Computed values

HSE06 predicts that orthorhombic Sc2TiS4 (Cmmm, no. 65) (on the lattice of Sc2HfS4) has an average DOS within approximately ±0.2 eV of the Fermi level of 0.230 states/eV per atom, a spin polarisation in the vicinity of the Fermi level of 17.12 % and a largest atomic spin magnetic moment of 0.937 Bohr magnetons.
B3PW91 gives trigonal GaB3As3Sb (P3m1, no. 156) a theoretical band gap of 1.10 eV.